DFT results

With OFR2, we obtain for Cd substituting for Ga in MgPd2Ga (space group P4/mmm) (1 in 8) (remark: doubtful: it includes the strain energy of another functional's geometry) a substitution energy of 0.36 eV.